Computed values

r2SCAN predicts that the Ca_Al–Mg_Al center in α-Al₂O₃ in R3̄c, No. 167 (remark: the host may rearrange around Ca_Al–Mg_Al(+2); the host may rearrange around Ca_Al–Mg_Al(+1)) has a transition level ε(+/2+) measured from the VBM of -0.38 eV.